Simulation summary

Task: estimate the GGA-PBE result for RbBF<sub>4</sub> (Cmcm).
Answer: electron band mass 0.63 m0

Q: What does WC give for L12 Ni<sub>3</sub>Au (remark: doubtful: the pseudopotential, basis or grid may have caused an error; without LO-TO splitting)?
A: The highest phonon wavenumber at q = 0 (without LO–TO splitting) is 230 cm-1.

Task: estimate the GGA-PBEsol result for Nb3Ir (Pm-3n).
Answer: mean density of states in a window of roughly ±0.2 eV centred on E<sub>F</sub> 0.683 states/eV per atom

Q: What does GGA-PBEsol give for RbCuScN2 (P-4m2) (+3% uniaxial strain along [100])?
A: The mean density of states in a window of roughly ±0.2 eV centred on E<sub>F</sub> is 0.656 states/eV per atom, the largest local magnetic moment (spin contribution) is 0.000 Bohr magnetons, the strain-induced change in total energy is 2.866 meV atom⁻¹ and the uniaxial normal stress (compression negative) is 1.935 GPa.